Q: What does r2SCAN+rVV10 give for amorphous Hf70Al30 oxynitride with 50% N (remark: a learned potential made the glass)?
A: The κ_min (Cahill-Pohl, 300 K) is 1.0 W m-1 K-1, the high-temperature k_min from the Cahill model is 1.1 W m-1 K-1, the longitudinal acoustic (LA) sound velocity v_LA is 5.24 km/s and the v_T is 2.80 km/s.